First-principles data

Q: What does N12 give for Y₆AlTe₂ (P-62m)?
A: The electronic density of states near the Fermi level (within about 0.2 eV) is 1.487 states/eV per atom.

Q: What does rev-vdW-DF2 give for the (010) facet of CaPtSi (Pnma) (6.5 Å thin film)?
A: The electronic density of states near the Fermi level (within about 0.2 eV) is 0.511 states/eV per atom.

Task: estimate the r2SCAN+SOC result for SrRh₂Sn₂ (I4/mmm).
Answer: electronic density of states near the Fermi level (within about 0.2 eV) 0.377 states/eV per atom

Task: estimate the DFT-LDA result for the (110) facet of Pd₇Al₃ (C2/m) (15.4 Å thin film).
Answer: electronic density of states near the Fermi level (within about 0.2 eV) 0.343 states/eV per atom